r2SCAN+U gives fayalite (Fe₂SiO₄) (at T = 300 K) a phonon frequency at which cumulative κ_lat reaches 50% of the total of 75 cm^-1 and a phonon frequency at which cumulative κ_lat reaches 90% of the total of 214 cm^-1.